Simulation summary

## Sn3PdBa (I4mm, No. 107), neutral Sn vacancy (V_Sn) (8-fold site), 25-atom cell, from the pure elements
PET-MAD-S 1.6 (machine-learned potential) results
formation energy: 1.27 eV

## K3TiTa2O9 (P-3m1, trigonal), neutral titanium antisite on the potassium site (site 1 of 2), 30-atom cell, from the pure elements
SevenNet-0 (machine-learned potential) results
remark: doubtful
formation energy: -3.87 eV

## NbTi4CN4 (R3m, No. 160), neutral Ti vacancy (V_Ti) (site 3 of 4), 40-atom cell, from the pure elements
PET-OMat-S (machine-learned potential) results
formation energy: 2.97 eV

## filled skutterudite SnCo4Sb12, neutral Co vacancy (V_Co), 34-atom cell, from the pure elements
PET-OMat-S (machine-learned potential) results
formation energy: 1.48 eV

## PdCo7 (P-6m2, No. 187), neutral H interstitial (H_i), 24-atom cell, Co-rich
DFT-PBEsol results
formation energy: -0.10 eV

## Sn4Au3AgLa2 (P-4m2, No. 115), neutral La vacancy (V_La), 30-atom cell, from the pure elements
DFT-HSE06 results
remark: doubtful: it includes the strain energy of another functional's geometry
formation energy: 4.00 eV

## ordered Sc0.25In0.375Ga0.375N (Cm, No. 8), neutral Sc vacancy (V_Sc) (site 2 of 2), 32-atom cell, from the pure elements
MACE-MPA-0 (machine-learned potential) results
remark: doubtful: the cell, or its vacuum, may be too small for this result
formation energy: 7.79 eV

## Sn2GaTi6 (P31m, No. 157), neutral C interstitial (C_i), 27-atom cell, from the pure elements
MACE-MPA-0 (machine-learned potential) results
formation energy: -0.73 eV